Calculated properties

We ran optB86b-vdW on a bilayer of H-WSTe (S-W-Te from the bottom) in AbA CaC stacking (sites lettered from the bottom, anions in capitals) (remark: not checked against measurements; rough, as the gap is nearly or fully closed; sensitive to the choice of valence shells) and found that its energy measured from that of the AbA BcB registry is 16.76 meV per unit cell and its interlayer distance between facing atomic planes is 3.312 angstrom. When one H2O molecule in TiSi2O6 in the amorphous state is calculated with transition-state theory on PBE0-D3(BJ) on r²SCAN+rVV10 geometries (remark: not checked against measurements; a learned potential made the glass; uncertain by an order of magnitude or more; a real film may be far more permeable; in some cells one of the path's saddles is unconfirmed, so the barrier may be too low, or a lower path may be missing), the log10 permeability in mol/(m s Pa) at 200 °C (dilute-gas limit, median of 5 cells) is -18.7, the log10 permeability in mol/(m s Pa) at 400 °C (dilute-gas limit, median of 5 cells) is -17.8 and the log10 permeability in mol/(m s Pa) at 900 °C (dilute-gas limit, median of 5 cells) is -16.8. We ran transition-state theory with Eckart tunneling on r²SCAN-D4//ωB97X-D3(BJ) on RhF6 + CH3OH → Rh(CH3O)F5 + HF (gas-phase protonolysis) (remark: the same calculation in ωB97M-V missed its lab check on rates; in ωB97M-V at 300 °C it's limited by collisions, so only an upper bound; a structure keeps a stray imaginary mode; needs a change of spin, so may be far slower; overstated, as the saddle lies below the reactants) and found that its log10 k_inf (quartet channel, T = 100 °C, k_inf in cm3 molecule-1 s-1) is -14.7, its log10 k_inf (quartet channel, T = 200 °C, k_inf in cm3 molecule-1 s-1) is -14.1, its log10 k_inf (quartet channel, T = 300 °C, k_inf in cm3 molecule-1 s-1) is -13.7 and its log10 k_inf (quartet channel, T = 400 °C, k_inf in cm3 molecule-1 s-1) is -13.4. We ran binary-encounter-Bethe (BEB) theory on Hartree-Fock orbitals with an ωB97M-V threshold on gaseous BMe2Br (name: bromodimethylborane) (remark: this method missed its lab check) and found that its maximum total electron ionization cross section σ_max is 11.5 Å².